First-principles data

At the r2SCAN meta-GGA level, Hf₂TiC₃ [P3̄m1, no. 164] shows a density of states within about 0.2 eV of the Fermi level of 0.124 states/eV per atom.
According to WC, ZrVN2 [P4/mmm] has a density of states within about 0.2 eV of the Fermi level of 0.724 states/eV per atom and a mean Fermi velocity of 4.059 10⁵ m/s.
At the r2SCAN meta-GGA level, TiVC2 [R-3m] (+2% biaxial strain in the (11-20) plane, other dimensions held) shows a density of states within about 0.2 eV of the Fermi level of 0.438 states/eV per atom, a mean Fermi velocity of 4.018 10⁵ m/s, an energy relative to the unstrained cell of 16.10 meV/atom and a mean in-plane stress, positive in tension of 13.18 GPa.
According to WC, Cu [Fm3̄m, no. 225] (ε_biax = -1.5% in the (110) plane) has a density of states within about 0.2 eV of the Fermi level of 0.302 states/eV per atom and a mean Fermi velocity of 10.91 10⁵ m/s.
At the r2SCAN meta-GGA level, Fe₆GeSi [P4/mmm, no. 123] ((001) biaxial strain, ε∥ = +2%, ε⊥ = 0) shows a density of states within about 0.2 eV of the Fermi level of 0.398 states/eV per atom, a spin polarisation near the Fermi level of 2.22 % and a largest spin moment on one atom of 2.743 μB.
According to rSCAN, TaW4Nb3 [Cmmm] (+2.25% shear strain between [001] and [010]) has a density of states within about 0.2 eV of the Fermi level of 0.676 states/eV per atom.
According to GGA-PBEsol, hcp Fe [P6₃/mmc, no. 194] (remark: doubtful) has a density of states within about 0.2 eV of the Fermi level of 1.179 states/eV per atom and a mean Fermi velocity of 3.787 10⁵ m/s.
According to DFT-LDA, PbGeSe3 [R3m] (on the lattice of PbSiSe3) has a density of states within about 0.2 eV of the Fermi level of 0.329 states/eV per atom.
At the GGA-PBE level, InAl₅ [P2/m, no. 10] (+2.4% [001] uniaxial strain) (remark: doubtful) shows a density of states within about 0.2 eV of the Fermi level of 0.370 states/eV per atom and an energy relative to the unstrained cell of 4.041 meV/atom.
At the rSCAN level, Pt₄SiGe₃ [Pm, no. 6] (ε_biax = +3% in the (100) plane) shows a density of states within about 0.2 eV of the Fermi level of 0.305 states/eV per atom, an energy relative to the unstrained cell of 18.55 meV/atom and a mean in-plane stress, positive in tension of 5.856 GPa.
According to GGA-PBE, Pb₂CGe [R3m, no. 160] has a density of states within about 0.2 eV of the Fermi level of 0.427 states/eV per atom and a mean Fermi velocity of 8.107 10⁵ m/s.
At the r2SCAN meta-GGA level, Ir₂Si [P6₃/mmc, no. 194] shows a density of states within about 0.2 eV of the Fermi level of 0.457 states/eV per atom.
At the r2SCAN meta-GGA level, alpha-Hf shows a density of states within about 0.2 eV of the Fermi level of 0.668 states/eV per atom and a mean Fermi velocity of 4.602 10⁵ m/s.
At the GGA-PBEsol level, CoPt₂Ni [R3̄m, no. 166] (remark: doubtful) shows a density of states within about 0.2 eV of the Fermi level of 1.140 states/eV per atom, a mean Fermi velocity of 3.572 10⁵ m/s and a spin polarisation near the Fermi level of -60.10 %.
At the revPBE level, fluorite-type PtIn₂ shows a density of states within about 0.2 eV of the Fermi level of 0.400 states/eV per atom and a mean Fermi velocity of 10.90 10⁵ m/s.
According to r2SCAN meta-GGA, CoPt₂NiAl₄ [Pm, no. 6] has a density of states within about 0.2 eV of the Fermi level of 0.285 states/eV per atom.